Calculated properties

r²SCAN+U gives ZnNiMoO(PO4)2 (Pnma) an atomic volume of 12.0 Å^3/atom.
r²SCAN+rVV10 gives PbBiS2F (P4/nmm) an atomic volume of 22.5 Å^3/atom.